Calculated properties

Task: estimate the r²SCAN+rVV10 result for tetrakis(dimethylamido)hafnium adsorbed on a full inhibitor layer of (3-aminopropyl)triethoxysilane (bound by APTES → SiC9H22NO3* + H*; 1.7 per nm²), less one molecule per cell, on amorphous Si₃N₄ with 4.3×10¹⁴ cm⁻² NH₂ and 4.3×10¹⁴ cm⁻² NH (1.16 nm² cell) (remark: one patch of a glass that a learned potential made; the slab has a lower form).
Answer: shortest distance from the molecule's N to the surface's H 2.01 Å, shortest distance from the molecule's Hf to the surface's N 2.45 Å, height of the precursor's Hf above the undisturbed layer's top heavy atom -4.7 Å and net Bader charge of the adsorbed molecule -0.02 e